Within ωB97M-V/SMD//B3LYP-D4 with no outer waters, [Ga(NH3)2(H2O)4]³⁺(aq) (octahedral, S = 0) is found to have a lowest Wiberg bond order from Ga to ammonia of 0.48, a highest Wiberg bond order from Ga to ammonia of 0.49, a smallest Wiberg bond order among the Ga–OH2 bonds of 0.37 and a WBI_max(Ga–OH₂) of 0.38.